{"compound": "initially clean RuAl(110) after adsorption of 4.0 I atoms per nm²", "system": "simulation cell with a 1.00 nm² cross-section parallel to the surface", "method": "r2SCAN+rVV10", "remark": "from a provisional projection; r2SCAN+rVV10's magnetism here may be an artefact", "mean ICOHP of the intact back bonds to Al before the modification (surface Ru bonded to 1 I of the added atoms) [eV]": -1.94, "mean ICOHP of the intact back bonds to Al after the modification (surface Ru bonded to 1 I of the added atoms) [eV]": -1.85}
{"compound": "aluminum (110) surface, bare before adsorption, with 2.2 × 10¹⁴ I atoms/cm² adsorbed", "system": "simulation cell with a 0.90 nm² cross-section parallel to the surface", "method": "r2SCAN+rVV10", "remark": "from a provisional projection", "mean ICOHP of the intact back bonds to Al before the modification (surface Al bonded to 1 I of the added atoms) [eV]": -2.21, "mean ICOHP of the intact back bonds to Al after the modification (surface Al bonded to 1 I of the added atoms) [eV]": -2.07}
{"compound": "restructured a-Al2O3 with F after adsorption of 0.9 HF molecules per nm²", "system": "simulation cell with a 1.11 nm² cross-section parallel to the surface", "method": "r2SCAN+rVV10", "remark": "a rebuilt layer, which a real surface needn't reach; from a provisional projection; one patch of a glass that a learned potential made", "mean ICOHP of the intact back bonds to Al before the modification (surface O bonded to 1 H of the added atoms) [eV]": -5.59, "mean ICOHP of the intact back bonds to Al after the modification (surface O bonded to 1 H of the added atoms) [eV]": -5.53}